Computed values

r²SCAN on r²SCAN+rVV10 geometries predicts that a surface Rh atom (bonded to H and 9 Rh; level with the adsorbate-free surface's top heavy atom; one of 2 alike) beside reacted SiHCl3 (split into Cl2Si (on Rh), H (on Rh) and Cl (on Rh)) on clean Rh(111) (coverage 1.01 per nm²) (remark: other products may be lower) has a Q_Bader of Rh (ground state) of 0.01 e, a final-state partial charge on Rh from Bader analysis, including the charge of the core hole of -0.11 e and a spread of initial-state Rh 3d5/2 binding-energy shifts over like sites (maximum minus minimum) of 0.09 eV.